DFT results

1. ScZr2HgN (P4/mmm): LDA elastic constant C33 269.7 GPa, elastic constant C44 88.01 GPa, VRH Poisson's ratio 0.271, longitudinal sound velocity vl (polycrystalline) 5.584 km/s, vt (polycrystal) 3.131 km/s, ΘD (elastic) 404.1 K
2. Rb2LaScS4 (P-3m1): PBEsol elastic constant C33 79.16 GPa, elastic constant C44 25.22 GPa, VRH Poisson's ratio 0.266, longitudinal sound velocity vl (polycrystalline) 4.529 km/s, vt (polycrystal) 2.559 km/s, ΘD (elastic) 283.8 K